DFT results

We ran r²SCAN on a (001)-oriented Ti₁₅Sn₄OsO₄₀ surface in P1̄ and found that its γ_surf is 1.30 J/m².
When the (11-2) surface of La2NiTiO6 in P21/c is calculated with r²SCAN (remark: perhaps lowered by a distortion), the γ_surf is 1.20 J/m².